Simulation summary

When one Ar atom in Y$_{2}$O$_{3}$ in the amorphous state is calculated with PBE0-D3(BJ) on r2SCAN+rVV10 geometries (remark: not checked against measurements; a learned potential made the glass), the incorporation energy at the lowest-energy site (relative to the isolated gas species, negative if bound, median of 5 supercells) is 0.96 eV. We ran r2SCAN on r2SCAN+rVV10 geometries on one Kr atom in Ta$_{2}$O$_{5}$ in the amorphous state (remark: not checked against measurements; a learned potential made the glass) and found that its incorporation energy at the lowest-energy site (relative to the isolated gas species, negative if bound, median of 5 supercells) is 0.87 eV. When one H2 molecule in HfAl$_{2}$O$_{5}$ in the amorphous state is calculated with r2SCAN on r2SCAN+rVV10 geometries (remark: not checked against measurements; a learned potential made the glass; for the intact gas, which may also react with the glass), the incorporation energy at the lowest-energy site (relative to the isolated gas species, negative if bound, median of 5 supercells) is 0.36 eV.